crystal & symmetry & system & method & remark & result \\
\hline
tetragonal SnIn3(100) slab & I4/mmm, No. 139 & 4.7 Å thin film & HISS & doubtful & N(E) within ~0.2 eV of EF 0.422 states/eV per atom \\
WAl & - & (001) film, about 11 Å thick, with Ni for the outermost Al & PBEsol & doubtful & N(E) within ~0.2 eV of EF 0.743 states/eV per atom \\
Zn2CuRh3 & - & (010)-oriented film, ~13 Å thick ({110} of the parent cubic lattice), outermost Cu replaced by Ni & r2SCAN & - & N(E) within ~0.2 eV of EF 0.837 states/eV per atom; spin polarization near the Fermi level -29.04 %; largest on-site spin moment 1.125 μB \\
ZrCoGe & Pnma & (001) surface, 7.1 Å film & SOGGA & - & N(E) within ~0.2 eV of EF 1.090 states/eV per atom \\
tetragonal Co4LaB4(001) slab & P42/n, No. 86 & 7.5 Å thin film & HSE06 & - & N(E) within ~0.2 eV of EF 0.309 states/eV per atom \\
tetragonal ruthenium monoboride(100) slab & I41md, No. 109 & 8.5 Å thin film & r2SCAN & - & N(E) within ~0.2 eV of EF 0.593 states/eV per atom \\
monoclinic PdNb & C2/m, No. 12 & - & PBEsol & - & N(E) within ~0.2 eV of EF 0.850 states/eV per atom; mean Fermi velocity ⟨vF⟩ 3.898 10⁵ m/s; G_VRH 53.18 GPa; VRH-averaged elastic modulus E 146.7 GPa; Voigt-Reuss-Hill Poisson ratio ν_VRH 0.379; longitudinal wave velocity of the polycrystalline aggregate 5.138 km/s \\
triclinic Sn2In2Ag5(010) slab & P-1, No. 2 & 20.3 Å thin film & HSE06 & - & N(E) within ~0.2 eV of EF 0.316 states/eV per atom \\